DFT-r2SCAN gives Ga3 Y1 Zn1 (I4mm) an energy of formation of -0.5 eV/atom.
PET-OMAD-S (machine-learned potential) gives Cs2 Te5 (C2/m) a lowest optical phonon at the zone centre (negative if imaginary) of 44.82 cm⁻¹.
HSE06+D3(BJ) gives Ga1 Se1 (C2/m) a computed band gap of 2.1 eV. Experiment gives Ga1 Se1 (ε) a band gap of 2.0 eV (298 K, direct).
DFT-r2SCAN predicts that Hf2ZrMoSi2 (Fmm2) has a density of 9.489 g/cm³, a mean distance to the nearest neighbour of 2.672 Å, a lattice constant a of 5.182 Å, a lattice constant b of 8.872 Å, a lattice constant c of 9.140 Å and a mean distance from the Mo site to its 15 nearest neighbours of 3.105 Å.
DFT-HSE06 gives H6 Ru1 Sr2 (Fm3̄m) (+2% biaxial strain in the (001) plane) a computed band gap of 3.6 eV.
SCAN predicts that Al1 Au4 Sc1 (F4̄3m) has a computed band gap of 0.0 eV.
SCAN gives Pt5Al3 (Cmmm) a density of states within about 0.2 eV of the Fermi level of 0.302 states/eV per atom.
DFT-HSE06 gives Br2 Cl1 H1 Rb4 (P2/m) (-3% uniaxial strain along [001]) a computed band gap of 4.5 eV.